crystal	space group	system	functional	remark	electron band mass [m_e]	experimental value
Sb4S3Se3	-	sheet, +2% biaxial strain in its plane	DFT-r2SCAN	-	0.21	-
α-NiMoO$_{4}$	-	+2.4% biaxial strain in (100), no Poisson relaxation	DFT-PBEsol	-	1.88	-
monoclinic K$_{2}$TaNbO$_{6}$	Cm	under uniaxial strain of -1% in the [001] direction	TASK	-	0.51	-
Pt2NiPdO8	P-1	-	rVV10	doubtful	1.79	-
double perovskite Ba$_{2}$YNbO$_{6}$	-	under uniaxial strain of -0.5% in the [111] direction	DFT (LDA)	doubtful	0.64	-
CuCN	P6mm	+1.2% biaxial strain in the (11-20) plane	DFT-r2SCAN	doubtful	0.36	-
tetragonal BaCuPS$_{4}$	I$\bar{4}$	-	LAK	-	1.55	-
trigonal Rb$_{3}$BiAs$_{6}$Se$_{12}$	P$\bar{3}$	-	DFT-r2SCAN	-	0.37	-
monoclinic In$_{2}$Ga$_{2}$GeO$_{8}$	C2/m	-	revTPSS	-	0.23	-
Zn4S3Te	Pm	-	DFT-r2SCAN	-	0.19	-
monoclinic ZnNbVO$_{6}$	Cm	-	DFT-PBEsol	doubtful	2.33	-
HfP2O6F2	P-3m1	-	mBEEF	-	0.99	-
cubic BaTiO3	Pm-3m	-	DFT (LDA)	-	0.55	BaTiO3 (P4mm): electron mass 6.5 m_e
monoclinic ZrPt$_{2}$S$_{4}$Te$_{2}$	C2/m	-	r2SCAN+D3(BJ)	doubtful: the gap is so narrow that the bands may be inverted	0.75	-
triclinic C$_{20}$H$_{10}$N$_{2}$	P$\bar{1}$	under 2 GPa pressure	r2SCAN+D3(BJ)	-	2.29	-
rhombohedral Rb$_{2}$CaSe$_{2}$O$_{8}$	R$\bar{3}$m	-	OFR2	-	0.51	-
cubic SnS$_{2}$	Fd$\bar{3}$m	under 1 GPa pressure	PBEsol+D3(BJ)	-	0.34	-
monoclinic Ag$_{3}$InP$_{2}$O$_{8}$	C2/m	+1.5% (001) biaxial strain	DFT-PBEsol	-	0.44	-
Ga4TeSeS2	-	atomically thin sheet, uniaxial strain εxx = +0.75%, x ∥ shortest lattice vector	DFT-PBEsol	-	0.21	-
alpha-NbO2	I41/a	-	DFT-r2SCAN	-	4.84	electron mass 13 m_e
BaBi2O6	P-31m	-	DFT-HSE06	-	0.45	-
monoclinic C$_{6}$H$_{4}$Br$_{2}$S	P2$_{1}$/c	under 0.5 GPa pressure	rVV10	doubtful	7.02	-
orthorhombic Cd$_{4}$OS$_{3}$	Pmn2$_{1}$	under uniaxial strain of +1.5% in the [100] direction	DFT-PBEsol	-	0.09	-
orthorhombic B$_{8}$P$_{6}$SbAs	Amm2	under uniaxial strain of -2.4% in the [001] direction	GLLB-SC	-	0.30	-